Computed values

Within LAK on r2SCAN geometries, a Ga atom (bonded to 4 O at 1.79 to 1.88 Å) in amorphous InGaZnO4 (cooled at 3 K/ps) (defect-free, quenched sample 7) (remark: such values missed their lab check; a learned potential made the glass) is found to have a nuclear quadrupole coupling constant C_Q of ⁷¹Ga of -17.7 MHz. An Al atom (bonded to O and 2 C, and to O of the surface) of intact adsorbed AlMe2(OiPr) on dried amorphous SiO2 surface with strained, exposed Si and a free OH density of 1.4 nm⁻² (adsorbate coverage of 0.69 per nm²) was studied in HSE06 ΔSCF on r2SCAN+rVV10 geometries (remark: its lab check passed, but had no case like this; one small patch, and a learned potential made the glass; the surface is metastable, as it has a lower form; its calibration, in a metal, may not carry over; at best metastable, as a reacted form is lower), where its Al 2p3/2 BE (vs. E_vac of the adsorbate-free surface, one-point calibration to experiment) equals 79.79 eV.